Simulation summary

With r2SCAN+rVV10, we obtain for the reaction O-SiH2(SiH3)* + H2O → O-SiH2(OH)* + SiH4 (co-reactant's ligand exchange; following O-H* + Si3H8 → O-SiH2(SiH3)* + SiH4; the grafted Si is bonded to one O of the surface) on SiO₂(101) (α-cristobalite, 4.9 single silanols/nm²) (lateral cell size 1.63 nm²) (remark: not checked against measurements) a pre-reaction adsorption energy (negative = energetically favorable) of -0.74 eV, a ΔE from infinitely separated reactants to infinitely separated products of -1.44 eV, a reaction energy ΔE at the best site sampled, with reactants and products at infinite separation of -1.49 eV, a reaction energy ΔEr before product desorption, referenced to the separated reactants of -1.69 eV and a desorption energy of the gaseous byproduct of 0.26 eV.